DFT results

MoCoRh5Ga (space group Pmmm)
functional: LDA
remark: doubtful: it includes the strain energy of another functional's geometry
formation energy per atom: -0.27 eV/atom

Fr2Li3Br5 (space group C2/m)
functional: SOGGA
theoretical electronic band gap: 4.05 eV

CaCoOS (space group Cmc21)
functional: SCAN+rVV10
magnetic moment: 0.00 μB per atom

HfNb5Pd2 (space group Immm)
functional: r2SCAN
atomic volume: 17.5 Å3/atom

CdAu2Zn (space group P4/mmm)
functional: rMS-RPBEl
formation energy per atom: -0.16 eV/atom

CdSe (space group R3m)
functional: HSE06
theoretical electronic band gap: 1.54 eV
expt.: CdSe (P63mc): band gap 1.74 eV (300 K)

Cs3AgO2 (space group Ibam)
functional: HISS+SOC
theoretical minimum direct band gap: 3.304 eV

ScMg6Y (space group P4/mmm)
functional: r2SCAN
formation energy per atom: -0.05 eV/atom

Rb2TaSCl5 (space group I4mm)
functional: PET-OMAD-S (machine-learned potential)
atomic volume: 27.8 Å3/atom

Pb2MgSnSe4 (space group P2/m), +0.75% uniaxial strain along [010]
functional: HISS
atomic volume: 26.6 Å3/atom

PtPdSe4 (space group C2/m), +0.75% biaxial strain in the (100) plane
functional: PBEsol+DMFT
largest screened d-shell local moment in the paramagnetic phase: 0.041 μ_B
max. d-shell μ_inst: 0.951 μ_B
quasiparticle mass renormalization: 1.029

GaAl3As3Sb (space group Cm), -1.5% biaxial strain in the (100) plane
functional: DD-RSH-CAM
theoretical minimum direct band gap: 1.642 eV